DFT results

compound  symmetry  system  functional  remark  result
Ba4Hf2ZrTiS12  I4mm  -  vdW-DF-cx  -  theoretical band gap 0.2 eV
RhCo2Pt  I-4m2  (100) surface, 7.4 Å film  PBEsol  -  density of states within about 0.2 eV of the Fermi level 1.424 states/eV per atom; spin polarisation near the Fermi level -42.03 %; largest spin moment on one atom 1.949 μB
NaFeH3 (11-20)  P6_3/mmc, hexagonal  5.0 Å thick film  PBEsol+DMFT  -  theoretical band gap 0.0 eV
Pd2Pt3Ni2  Fmm2, orthorhombic  -  PBEsol+DMFT  -  largest lasting moment of a d shell in the paramagnet 0.529 μB; largest instantaneous moment of a d shell 1.063 μB; mass enhancement of the quasiparticles 1.595
CaCu6As2  P4/mmm, tetragonal  neutral B_i, 36 atoms/cell  PBEsol  -  density of states within about 0.4 eV of the Fermi level 0.318 states/eV per atom
W3CoB3  Cmcm, orthorhombic  neutral B_i, 42-atom cell, μ_i = μ_i(pure element)  PBEsol  -  defect formation energy 3.7 eV
WMo9Ge6  C2  Nb substituting for Mo (6-fold site), 1 in 18  r2SCAN  -  substitution energy -0.4 eV
InGa6AlSb8  P1  neutral Sb vacancy (site 7 of 8), 32-atom cell  r2SCAN  -  mean outward shift of the defect site's first shell of neighbours -0.303 Å; largest shift of a host atom 1.296 Å
americium antimonide  R-3m, rhombohedral  Y_Am, 1 in every 14 substituted  HSE06  -  density of states within about 0.4 eV of the Fermi level 0.414 states/eV per atom; spin polarisation near the Fermi level 18.89 %; net spin moment of the cell 6.419 μB; largest spin moment on one atom 6.431 μB
Hf2CSn  R-3m, rhombohedral  neutral Hf_i, 28-atom cell, μ_i = μ_i(pure element)  HSE06  doubtful: it includes the strain energy of another functional's geometry  defect formation energy 4.8 eV
Hf5NbFe4 (101)  P4/mmm, tetragonal  12.2 Å thick film  HSE06  doubtful: it includes the strain energy of another functional's geometry  surface energy 2.9 J/m²
pyrochlore lanthanum stannate  -  Br_O (next to 4 La), 1 in every 28 substituted  HSE06  doubtful: it includes the strain energy of another functional's geometry  substitution energy 9.1 eV